Calculated properties

Crystal  Symmetry  Case  Theory  Remark  Result
cubic BAs  F-43m  Fe(B)  DD-RSH-CAM  this charge state isn't settled  shortest Fe–As separation, defect charge +1 2.30 Å; displacement of Fe from the lattice site in charge state +1 0.07 Å; shortest Fe–As separation, defect charge 0 2.29 Å; displacement of Fe from the lattice site in charge state 0 0.01 Å; shortest Fe–As separation, defect charge -1 2.27 Å; displacement of Fe from the lattice site in charge state -1 0.01 Å
zincblende GaAs  F-43m  Fe(Ga)  r2SCAN  -  shortest Fe–As separation, defect charge 0 2.42 Å; displacement of Fe from the lattice site in charge state 0 0.05 Å; shortest Fe–As separation, defect charge -1 2.41 Å; displacement of Fe from the lattice site in charge state -1 0.06 Å